First-principles data

Ni₂FeTi (P4/mmm, tetragonal) by DFT (r2SCAN) → crystal density 7.80 g/cm³, energy relative to competing phases 68 meV atom⁻¹, cohesive energy of the solid 4.96 eV/atom, total DOS at the Fermi energy 0.38 per eV per atom
BiSi₂B₃O₁₀ (C2, monoclinic) by DFT (r2SCAN) → crystal density 3.73 g/cm³, energy relative to competing phases 107 meV atom⁻¹, cohesive energy of the solid 6.13 eV/atom
TlCuSO₅H (P2₁/m, monoclinic) by r²SCAN+rVV10 → crystal density 5.61 g/cm³, energy relative to competing phases -3 meV atom⁻¹, cohesive energy of the solid 4.16 eV/atom
TiKF₅ (Imma, orthorhombic) by DFT-PBEsol → crystal density 2.74 g/cm³